B20 CoSi (P213), (001) surface, 4.4 Å film / DFT-PBE (remark: doubtful: it includes the strain energy of another functional's geometry) / surface energy: 1.86 J/m²
TiSiGe (1 1 0) (F222), 8.4 Å thick film / DFT-PBE (remark: doubtful: it includes the strain energy of another functional's geometry) / surface energy: 1.86 J/m²
magnesium tin nitride (MgSnN₂) (P3m1), (112̄0) surface, 8.6 Å thick film / revTPSS (remark: doubtful: it includes the strain energy of another functional's geometry) / surface energy: 1.38 J/m²
indium gallium aluminum phosphide (InGaAlP₃) (Cm), (0 1 0) surface, 6.0 Å thick film / DFT-PBE / surface energy: 0.77 J/m²
In₂SeS (1 0 0) (Pmn2₁), 6.1 Å thick film / DFT-PBE / surface energy: 0.49 J/m²
hafnium titanium carbide (Hf₂TiC₃) (I4/mmm), (1 1 0) surface, 11.3 Å thick film / r²SCAN+SOC (remark: doubtful: it includes the strain energy of another functional's geometry) / surface energy: 1.76 J/m²
Ni-Ag-Al compound NiAgAl₂ (R3̄m), (112̄0) surface, 4.2 Å thick film / EAM (force field) / surface energy: 1.31 J/m²
beta-MnO₂ (1 0 0) (P4₂/mnm), 8.9 Å thick film / DFT-PBE (remark: not the ground state) / surface energy: 0.84 J/m²
orthorhombic Cu₂GeSe₃ (1 0 0), 6.1 Å thick film / PBE+D3(BJ) (remark: doubtful: it includes the strain energy of another functional's geometry) / surface energy: 0.57 J/m²
Al-Mn-Cu compound Al₂MnCu (P4/mmm), (1 1 0) surface, 6.0 Å thick film / PET-OMat-S (machine-learned potential) / surface energy: 1.50 J/m²
hafnium tantalum niobium oxide (HfTa₂NbO₈) (Imm2), (0 1 0) surface, 10.5 Å thick film / PET-MAD-S 1.6 (machine-learned potential) / surface energy: 1.17 J/m²
rhombohedral Bi (R-3m), (10-11) surface, 7.5 Å film / SevenNet-0 (machine-learned potential) / surface energy: 0.17 J/m²; vs observed: Bi (phase not stated): mean surface energy 0.55 J/m² (523 K)
W3Mo2 (Fmmm), (010) surface, 4.5 Å film / vdW-DF2 (remark: doubtful: it includes the strain energy of another functional's geometry) / surface energy: 2.55 J/m²
Pt-Al compound Pt₂Al₃ (P3̄m1), (101̄0) surface, 10.9 Å thick film / DFT-PBEsol / surface energy: 2.11 J/m²
L12 FeNi₃ (1 1 1) (Pm3̄m), 6.0 Å thick film / SevenNet-0 (machine-learned potential) / surface energy: 1.75 J/m²
monoclinic ZnWO₄ (0 0 1), 7.5 Å thick film / vdW-DF / surface energy: 1.12 J/m²
zinc-blende InP (1 1 0) (F4̄3m), 12.5 Å thick film / DFT (r2SCAN) (remark: doubtful: it includes the strain energy of another functional's geometry) / surface energy: 0.72 J/m²; vs observed: surface energy 0.86 J/m² (single crystal, (110) face, indentation bend fracture)
Hf₂Zr₂CN₃ (112̄0) (R3m), 4.8 Å thick film / DFT-PBE (remark: doubtful: it includes the strain energy of another functional's geometry) / surface energy: 3.07 J/m²
rock-salt VC (Fm-3m), (001) surface, 10.3 Å film / DFT (r2SCAN) (remark: doubtful: it includes the strain energy of another functional's geometry) / surface energy: 1.32 J/m²; vs observed: VC (Fm-3m): mean surface energy 1.35 J/m²
periclase (MgO), (1 1 0) surface, 13.4 Å thick film / RPBE+D3 (remark: doubtful: it includes the strain energy of another functional's geometry) / surface energy: 2.79 J/m²; vs observed: MgO (Fm-3m): mean surface energy 1 J/m² (298 K, in vacuum or inert gas)
zinc cadmium selenide (ZnCdSe₂) (R3m), (112̄0) surface, 8.3 Å thick film / DFT (LDA) (remark: doubtful: it includes the strain energy of another functional's geometry) / surface energy: 0.42 J/m²
PdNiSi2 (Pmn21), (010) surface, 16.1 Å film / DFT-PBEsol / surface energy: 1.94 J/m²
Ga3NAs2 (P3m1), (11-20) surface, 3.7 Å film / PET-OMAD-S (machine-learned potential) / surface energy: 0.26 J/m²
Hf3TiO8 (Immm), (001) surface, 10.0 Å film / LDA+U (remark: doubtful: it includes the strain energy of another functional's geometry) / surface energy: 1.35 J/m²
WTiSi2 (Imm2), (100) surface, 9.3 Å film / MACE-MPA-0 (machine-learned potential) / surface energy: 2.13 J/m²
Ga₃Al₂PAs₄ (112̄0) (R3m), 8.1 Å thick film / SevenNet-l3i5 (machine-learned potential) / surface energy: 0.63 J/m²
MoAs2 (I4/mmm), (100) surface, 8.4 Å film / MACE-MPA-0 (machine-learned potential) / surface energy: 0.75 J/m²
indium aluminum nitride (InAlN₂) (Pna2₁), (0 1 0) surface, 10.0 Å thick film / PET-MAD-S 1.6 (machine-learned potential) / surface energy: 1.89 J/m²
pyrite-type OsSe₂ (0 0 1), 11.9 Å thick film / DFT-PBEsol / surface energy: 1.36 J/m²
GeSiO₄ (1 0 0) (Pmn2₁), 4.2 Å thick film / SevenNet-l3i5 (machine-learned potential) / surface energy: 1.86 J/m²
lanthanum copper germanide (LaCu₂Ge₂) (I4/mmm), (1 0 0) surface, 8.4 Å thick film / DFT-PBEsol / surface energy: 1.49 J/m²
Pd-Ag-Sn compound Pd₂AgSn₂ (P3m1), (112̄0) surface, 8.9 Å thick film / DFT-PBEsol / surface energy: 0.97 J/m²